First-principles data

When one NH3 molecule in densified amorphous SiO2 (at one cell's lowest site, centred 2.07 Å from the nearest atom of the undisturbed glass, closest contact H to O 1.91 Å, at rest) is calculated with r2SCAN+rVV10 (remark: the glass is a bond-switching model), the largest harmonic wavenumber of the guest species with the host immobilized is 3500 cm^-1, the ω_harm of the guest (2nd highest mode, fixed host) is 3370 cm^-1, the 3rd highest harmonic frequency from the guest-only partial Hessian is 3300 cm^-1, the rigid-host harmonic frequency ω of guest mode 4 (in descending order of frequency) is 1630 cm^-1, the rigid-host harmonic frequency ω of guest mode 5 (in descending order of frequency) is 1620 cm^-1 and the rigid-host harmonic frequency ω of guest mode 6 (in descending order of frequency) is 1350 cm^-1.